At the DFT (LDA) level, polar Pca2₁ HfO$_2$ with anion-site N at 3.12% and charge-compensating O vacancies at 1.56% of the O sites (Hf$_{32}$O$_{61}$N$_2$ supercell, +2% biaxial strain in the (111) film plane, monodomain, long axis in direction 1 and fluorite-referenced polarization in direction 3) (remark: not checked against measurements) shows an elastic stiffness coefficient c11 (Voigt notation) of 365 GPa, an elastic stiffness coefficient c22 (Voigt notation) of 394 GPa, an elastic stiffness coefficient c33 (Voigt notation) of 398 GPa, an elastic stiffness coefficient c23 (Voigt notation) of 128 GPa, an elastic stiffness coefficient c13 (Voigt notation) of 108 GPa and an elastic stiffness coefficient c12 (Voigt notation) of 136 GPa.

At the r2SCAN+rVV10 level, wz-Al$_{0.83}$Sc$_{0.17}$N containing compensating V$_{cation}$ (2.08% of cation sites) and V_N (2.08% of N sites) (zero stress, one Al$_{39}$Sc$_8$N$_{47}$ special quasirandom structure (SQS), single-domain) shows an elastic stiffness coefficient c11 (Voigt notation) of 326 GPa, an elastic stiffness coefficient c12 (Voigt notation) of 141 GPa, an elastic stiffness coefficient c13 (Voigt notation) of 113 GPa, an elastic stiffness coefficient c33 (Voigt notation) of 248 GPa and an elastic stiffness coefficient c44 (Voigt notation) of 101 GPa.

According to DFT (LDA), wurtzite-type GaN with strontium substituted on 4.17% and zirconium on 4.17% of the cation sites (zero stress, one Ga$_{44}$Sr$_2$Zr$_2$N$_{48}$ special quasirandom structure (SQS), single-domain) (remark: not checked against measurements) has an elastic stiffness coefficient c11 (Voigt notation) of 322 GPa, an elastic stiffness coefficient c12 (Voigt notation) of 137 GPa, an elastic stiffness coefficient c13 (Voigt notation) of 108 GPa, an elastic stiffness coefficient c33 (Voigt notation) of 339 GPa and an elastic stiffness coefficient c44 (Voigt notation) of 84 GPa.

At the DFT-r2SCAN level, Pca2_1 ZrO$_2$:Si with 6.25% Si on the cation sublattice and 3.12% uncompensated O vacancies on the O sublattice (zero stress, single Zr$_{30}$Si$_2$O$_{62}$ SQS, single domain, axis 1 ∥ long axis, axis 3 ∥ P (fluorite reference)) (remark: not checked against measurements) shows an elastic stiffness coefficient c11 (Voigt notation) of 309 GPa, an elastic stiffness coefficient c22 (Voigt notation) of 368 GPa, an elastic stiffness coefficient c33 (Voigt notation) of 373 GPa, an elastic stiffness coefficient c23 (Voigt notation) of 129 GPa, an elastic stiffness coefficient c13 (Voigt notation) of 100 GPa and an elastic stiffness coefficient c12 (Voigt notation) of 120 GPa.